First-principles data

NH2NH(a) → NH2N(a) + H(a) on the Ru(0001) facet by optB88-vdW//rev-vdW-DF2 (remark: the same calculation in rev-vdW-DF2 missed its lab check) => E_TS − E_IS, with the adsorbed reactant as initial state 1.32 eV
Ru(CO)2(a) → Ru(CO)(a) + CO(a) on the (110) face of CsCl-prototype RuSi terminated by both Ru and Si by r²SCAN+rVV10//rev-vdW-DF2 (remark: the same calculation in rev-vdW-DF2 missed its lab check) => E_TS − E_IS, with the adsorbed reactant as initial state 0.71 eV
the reaction HCHO* → HCO* + H* on Rh(211) by RPBE//rev-vdW-DF2 => E_TS − E_IS, with the adsorbed reactant as initial state 0.23 eV, transition-state energy referenced to the vapour-phase reactant -0.60 eV
the reaction H2* → 2 H* on Mo(110) precovered with 8.0 O per nm², 1.12 nm² cell by optB88-vdW//rev-vdW-DF2 (remark: the same calculation in rev-vdW-DF2 missed its lab check on clean surfaces' barriers; getting through the layer probably has a higher barrier) => E_TS − E_IS, with the adsorbed reactant as initial state 0.06 eV, reverse barrier referenced to the products adsorbed separately 0.78 eV, transition-state energy referenced to the vapour-phase reactant -0.04 eV
PH_ad → H_ad + P_ad on MoSi2(10-11) (hexagonal, Si termination) by optB88-vdW//rev-vdW-DF2 (remark: the same calculation in rev-vdW-DF2 missed its lab check; the top lies below the separated reactants or products) => E_TS − E_IS, with the adsorbed reactant as initial state -0.02 eV
reaction SiH* → H* + Si* on Ni/Si-terminated NiSi(010) (axes b < a < c) by r²SCAN+rVV10//rev-vdW-DF2 (remark: the same calculation in rev-vdW-DF2 missed its lab check) => E_TS − E_IS, with the adsorbed reactant as initial state 0.10 eV
reaction Mo(N(CH3)2)(NH3)* → Mo(N(CH3)2)* + NH3* on Mo/N-terminated β-Mo2N(001) by RPBE//rev-vdW-DF2 => E_TS − E_IS, with the adsorbed reactant as initial state 0.84 eV
CH2CH(CH2)O(a) → CH2CH(CH)O(a) + H(a) on the Ir(111) facet by RPBE//rev-vdW-DF2 => E_TS − E_IS, with the adsorbed reactant as initial state 0.91 eV
decomposition of TiCl3* to TiCl2* + Cl* over silicon-terminated C54 TiSi2(111) with additional preadsorbed silicon (13.2 atoms/nm²), 1.36 nm² cell by r²SCAN+rVV10//rev-vdW-DF2 (remark: the same calculation in rev-vdW-DF2 missed its lab check on clean surfaces' barriers; the search may have missed a lower arrangement of the layer) => E_TS − E_IS, with the adsorbed reactant as initial state 0.92 eV
dissociation of adsorbed SiF2I2 into adsorbed SiF2I and an adsorbed I atom on Si-terminated IrSi(011) (axes b < a < c) by RPBE//rev-vdW-DF2 (remark: the reactant is unbound in this method, so this means little) => E_TS − E_IS, with the adsorbed reactant as initial state 0.19 eV
H atom transfer from adsorbed SiH2CH3 to the Si-terminated NiSi2(111) surface, leaving SiHCH3* by RPBE//rev-vdW-DF2 => E_TS − E_IS, with the adsorbed reactant as initial state 0.85 eV
AlBrCl3_ad → AlBrCl2_ad + Cl_ad on Al-terminated γ-TiAl (110) by RPBE//rev-vdW-DF2 (remark: DFT didn't follow the whole path) => E_TS − E_IS, with the adsorbed reactant as initial state 0.82 eV
the reaction Ta(HCl)(NH2)Cl* → Ta(NH2)Cl* + HCl* on N-terminated ε-TaN(10-11) by rev-vdW-DF2 (remark: this method missed its lab check; a reactant or product has no intact minimum; further bonds break past the saddle) => E_TS − E_IS, with the adsorbed reactant as initial state 0.52 eV
SiF3N(CH3)2* dissociation to N(CH3)2* + SiF3* on CoSi2(111)-Si by r²SCAN+rVV10//rev-vdW-DF2 (remark: the same calculation in rev-vdW-DF2 missed its lab check; only an estimate, as no saddle converged) => E_TS − E_IS, with the adsorbed reactant as initial state 0.95 eV, transition-state energy referenced to the vapour-phase reactant 0.33 eV
the reaction CHNC(CH3)NCH* → CHNC(CH3)NC* + H* on Al/Co-terminated CoAl(110) by RPBE//rev-vdW-DF2 => E_TS − E_IS, with the adsorbed reactant as initial state 0.18 eV
breakdown of CCN already adsorbed on Al-terminated Al3Ta(110) into CN* and adsorbed C by RPBE//rev-vdW-DF2 (remark: the saddle has no imaginary mode on a rigid slab; the barrier may be too low, as DFT didn't follow the whole path) => E_TS − E_IS, with the adsorbed reactant as initial state 2.29 eV